Measurements on InSe (γ, R3m) find a bulk modulus of 24 GPa (single crystal, single-crystal XRD). We ran PBEsol+D3(BJ) on β-indium(II) selenide (P6_3/mmc) (P63/mmc before relaxation) and found that its K_0 is 34 GPa.

When Na2AgTlF6 (R3) is calculated with HSE06 hybrid DFT, the calculated energy band gap is 2.97 eV.

We ran PET-MAD-S 1.6 (machine-learned potential) on BaCaMg4P4 (Cmme) and found that its ΔH_f is -1.00 eV/atom.

When YbNiIn2 (Cmcm) (-3% axial strain in the [010] direction) is calculated with r2SCAN meta-GGA (remark: doubtful), the D(E) averaged from about 0.2 eV below to about 0.2 eV above E_F is 2.180 states/eV per atom and the total energy per atom referenced to zero strain is 4.235 meV per atom.

We ran MS1 on Nb3Si2 (P4/mbm) ((100) in-plane biaxial strain of -1.6%) and found that its D(E) averaged from about 0.2 eV below to about 0.2 eV above E_F is 0.629 states/eV per atom.

We ran rVV10 on C2H18ZnN2O12S2 (P-1) (under 1 GPa) (remark: doubtful) and found that its harmonic mean of the directional hole effective masses is 4.702 m_e.

We ran PET-OMat-S (machine-learned potential) on Nb4Mn (I4/m) and found that its VRH shear modulus G is 28.01 GPa, its Young's modulus (Voigt–Reuss–Hill average) is 79.84 GPa, its second-order elastic constant C11 is 222.3 GPa, its second-order elastic constant C12 is 166.0 GPa, its second-order elastic constant C13 is 139.9 GPa and its second-order elastic constant C33 is 269.4 GPa.

When MoW2Se3Te3 (P3m1) (under 4 GPa) is calculated with rev-vdW-DF2, the volume is 21.4 Å^3/atom.

When AgAlPbSe4 (I-4) is calculated with PBEsol+D3 (remark: doubtful: it includes the strain energy of another functional's geometry), the ΔH_f is -0.32 eV/atom.

We ran HSEsol on Ta6WSi (Pm-3) and found that its calculated energy band gap is 0.00 eV.

When Os4IrCoSi2 (P-4m2) (lattice fixed to that of Mo4IrCoSi2) is calculated with DFT (PBEsol), the average nearest-neighbor distance is 2.490 angstrom and the mean first-shell distance at the Os site is 2.735 angstrom.

We ran HSE06 hybrid DFT on Ga3Al3P4N2 (P3m1) ((11-20) in-plane biaxial strain of -3.6%) and found that its calculated energy band gap is 0.62 eV.